r²SCAN predicts that tetragonal Y2Ni4SnGe3 in P-4m2 has a plasma energy ħω_p of 4.87 eV, a Fermi-surface rms average of vF of 5.22 ×10⁵ m/s, an electrical resistivity times electron MFP of 11.5 ×10⁻¹⁶ Ω m², a minimum plasma frequency of 4.57 eV, a maximum plasma energy ħω_p of 5.01 eV and a ρλ product along the best axis of 10.4 ×10⁻¹⁶ Ω m².

r²SCAN gives tetragonal La2Ag3Zn4In in P-4m2 a plasma energy ħω_p of 4.30 eV, a Fermi-surface rms average of vF of 4.52 ×10⁵ m/s, an electrical resistivity times electron MFP of 13.0 ×10⁻¹⁶ Ω m², a minimum plasma frequency of 2.96 eV, a maximum plasma energy ħω_p of 4.83 eV and a ρλ product along the best axis of 10.2 ×10⁻¹⁶ Ω m².

r²SCAN predicts that cubic HfNiRuGa in F-43m has a plasma energy ħω_p of 4.28 eV, a Fermi-surface rms average of vF of 4.16 ×10⁵ m/s, an electrical resistivity times electron MFP of 12.2 ×10⁻¹⁶ Ω m² and a spin polarisation of the current of 36 %.

r²SCAN gives cubic NbW3 in Fm-3m a plasma energy ħω_p of 7.03 eV, a Fermi-surface rms average of vF of 8.61 ×10⁵ m/s and an electrical resistivity times electron MFP of 9.33 ×10⁻¹⁶ Ω m².

r²SCAN gives Mg6PtAu in R-3m a plasma energy ħω_p of 6.95 eV, a Fermi-surface rms average of vF of 11.0 ×10⁵ m/s, an electrical resistivity times electron MFP of 11.4 ×10⁻¹⁶ Ω m², a minimum plasma frequency of 6.78 eV, a maximum plasma energy ħω_p of 7.03 eV and a ρλ product along the best axis of 11.0 ×10⁻¹⁶ Ω m².

r²SCAN gives orthorhombic BaNi2N4 in Cmmm a plasma energy ħω_p of 4.07 eV, a Fermi-surface rms average of vF of 6.99 ×10⁵ m/s, an electrical resistivity times electron MFP of 21.1 ×10⁻¹⁶ Ω m², a minimum plasma frequency of 1.17 eV, a maximum plasma energy ħω_p of 6.80 eV and a ρλ product along the best axis of 7.60 ×10⁻¹⁶ Ω m².

r²SCAN gives monoclinic CoRhPd4 in C2/m a plasma energy ħω_p of 4.92 eV, a Fermi-surface rms average of vF of 3.90 ×10⁵ m/s, an electrical resistivity times electron MFP of 10.6 ×10⁻¹⁶ Ω m², a minimum plasma frequency of 4.37 eV, a maximum plasma energy ħω_p of 5.78 eV and a ρλ product along the best axis of 6.99 ×10⁻¹⁶ Ω m².

r²SCAN gives tetragonal Sr2Pt4Zn3Ge in P-4m2 a plasma energy ħω_p of 4.43 eV, a Fermi-surface rms average of vF of 6.03 ×10⁵ m/s, an electrical resistivity times electron MFP of 16.1 ×10⁻¹⁶ Ω m², a minimum plasma frequency of 2.74 eV, a maximum plasma energy ħω_p of 5.07 eV and a ρλ product along the best axis of 12.5 ×10⁻¹⁶ Ω m².

r²SCAN predicts that orthorhombic CoPd in Pmma has a plasma energy ħω_p of 6.26 eV, a Fermi-surface rms average of vF of 5.57 ×10⁵ m/s, an electrical resistivity times electron MFP of 8.90 ×10⁻¹⁶ Ω m², a minimum plasma frequency of 6.01 eV, a maximum plasma energy ħω_p of 6.58 eV and a ρλ product along the best axis of 7.57 ×10⁻¹⁶ Ω m².

r²SCAN predicts that PtCu4 in I4/m has a plasma energy ħω_p of 6.68 eV, a Fermi-surface rms average of vF of 8.39 ×10⁵ m/s, an electrical resistivity times electron MFP of 9.47 ×10⁻¹⁶ Ω m², a minimum plasma frequency of 6.54 eV, a maximum plasma energy ħω_p of 6.75 eV and a ρλ product along the best axis of 9.23 ×10⁻¹⁶ Ω m².

r²SCAN gives Mg4Ir7P6 in Im-3m a plasma energy ħω_p of 2.64 eV, a Fermi-surface rms average of vF of 3.98 ×10⁵ m/s and an electrical resistivity times electron MFP of 30.8 ×10⁻¹⁶ Ω m².

r²SCAN+rVV10 predicts that monoclinic La4ReBr5 in C2/m has a plasma energy ħω_p of 1.01 eV, a Fermi-surface rms average of vF of 1.68 ×10⁵ m/s, an electrical resistivity times electron MFP of 91.5 ×10⁻¹⁶ Ω m², a minimum plasma frequency of 0.29 eV, a maximum plasma energy ħω_p of 1.68 eV and a ρλ product along the best axis of 34.8 ×10⁻¹⁶ Ω m².

r²SCAN predicts that tetragonal Sr3Sn2N2 in I4/mmm has a plasma energy ħω_p of 3.72 eV, a Fermi-surface rms average of vF of 6.26 ×10⁵ m/s, an electrical resistivity times electron MFP of 23.5 ×10⁻¹⁶ Ω m², a minimum plasma frequency of 1.33 eV, a maximum plasma energy ħω_p of 4.46 eV and a ρλ product along the best axis of 16.7 ×10⁻¹⁶ Ω m².

r²SCAN gives tetragonal YAu2Zn2 in I4/mmm a plasma energy ħω_p of 6.49 eV, a Fermi-surface rms average of vF of 8.57 ×10⁵ m/s, an electrical resistivity times electron MFP of 10.4 ×10⁻¹⁶ Ω m², a minimum plasma frequency of 5.95 eV, a maximum plasma energy ħω_p of 6.74 eV and a ρλ product along the best axis of 9.71 ×10⁻¹⁶ Ω m².

r²SCAN predicts that L12 ScAl3 in Pm-3m has a plasma energy ħω_p of 5.94 eV, a Fermi-surface rms average of vF of 8.86 ×10⁵ m/s and an electrical resistivity times electron MFP of 13.2 ×10⁻¹⁶ Ω m².

r²SCAN gives TiW4 in C2/m a plasma energy ħω_p of 5.62 eV, a Fermi-surface rms average of vF of 5.95 ×10⁵ m/s, an electrical resistivity times electron MFP of 10.3 ×10⁻¹⁶ Ω m², a minimum plasma frequency of 5.22 eV, a maximum plasma energy ħω_p of 6.34 eV and a ρλ product along the best axis of 8.13 ×10⁻¹⁶ Ω m².